Ga dangling bond with three N back-bonds and added OH near the SiO$_{2}$ interface on the polar faces of GaN, SiO$_{2}$/GaN interface 1, gallium-polar (0001) orientation of the GaN, 0.6 Å into the GaN / r2SCAN (remark: one site in one model; one charge is only metastable; a lower structure may be missing; the passivant also bonds to other atoms; the same calculation in HSE06 missed its lab check) / thermodynamic charge transition level ε(+1/0) referenced to the GaN valence band maximum: -0.49 eV
Si on Ga's site with added H near the interface of Al2O3 on GaN(0001), Al$_{2}$O$_{3}$/GaN interface 1, gallium-polar (0001) orientation of the GaN, 3.5 Å into the GaN / HISS (remark: one site in one model; the passivant doesn't stay bonded at the defect; its depth differs with its charge; the same calculation in HSE06 missed its lab check) / thermodynamic charge transition level ε(+2/0) referenced to the GaN valence band maximum: 3.07 eV
Al vacancy in the interfacial region of pseudomorphic Al$_{0.5}$Ga$_{0.5}$N on GaN(0001), d = 6.0 Å into Al$_{0.5}$Ga$_{0.5}$N from interface 2, (000$\bar{1}$) N-face of GaN abutting Al$_{0.5}$Ga$_{0.5}$N, NN: 4 N / HSE06 (remark: one site in one model; a metastable level; the defect moves or rebonds away from this site; a broken-symmetry spin state; this method missed its lab check) / thermodynamic charge transition level ε(+2/+1) referenced to the GaN valence band maximum: 0.63 eV / depth of the (+2/+1) level below the GaN conduction band minimum: 2.58 eV / thermodynamic charge transition level ε(+2/+1) referenced to the Al$_{0.5}$Ga$_{0.5}$N valence band maximum: 1.10 eV / depth of the (+2/+1) level below the Al$_{0.5}$Ga$_{0.5}$N conduction band minimum: 3.05 eV
Ga dangling bond with three N back-bonds and added SH near the Si$_{3}$N$_{4}$ interface on the polar faces of GaN, Si$_{3}$N$_{4}$/GaN interface 1, gallium-polar (0001) orientation of the GaN, 0.6 Å into the GaN / r2SCAN (remark: one site in one model; a metastable level in HSE06; the glass itself may hold the carrier; a lower structure may be missing; the passivant also bonds to other atoms; a nearby site is lower; a lower state of another sort isn't counted; the defect moves or rebonds away from this site; the carrier is trapped on other atoms nearby; its depth differs with its charge; the same calculation in HSE06 missed its lab check) / thermodynamic charge transition level ε(+1/0) referenced to the GaN valence band maximum: 0.37 eV
a Ga vacancy near the interface of Al2SiO5 on GaN(0001), 0.8 Å into the GaN from interface 1, the Ga face, (0001), of GaN against Al2SiO5, at a site bonded to 3 N + 1 O / HISS (remark: one site in one model; a metastable level in HSE06; the defect moves or rebonds away from this site; includes a wider rearrangement of the stack; not converged with the cell's size; the same calculation in HSE06 missed its lab check) / thermodynamic charge transition level ε(+3/+2) referenced to the GaN valence band maximum: 1.79 eV / thermodynamic charge transition level ε(+2/+1) referenced to the GaN valence band maximum: 1.60 eV
near-interfacial nitrogen vacancy in the HfO$_{2}$/GaN(0001) system, 4.1 Å into GaN from interface 1, Ga-polarity (0001) face of GaN touching HfO$_{2}$, 4 bonds to Ga / r2SCAN (remark: one site in one model; the same calculation in HSE06 missed its lab check) / thermodynamic charge transition level ε(+3/+1) referenced to the GaN valence band maximum: 0.02 eV
an Al vacancy near the interface of pseudomorphic Al0.25Ga0.75N on GaN(0001), 4.2 Å into the Al0.25Ga0.75N from interface 1, the Ga face, (0001), of GaN against Al0.25Ga0.75N, at a site bonded to 4 N / HSE06 (remark: one site in one model; a metastable level; the defect moves or rebonds away from this site; this method missed its lab check) / thermodynamic charge transition level ε(+3/0) referenced to the GaN valence band maximum: 0.90 eV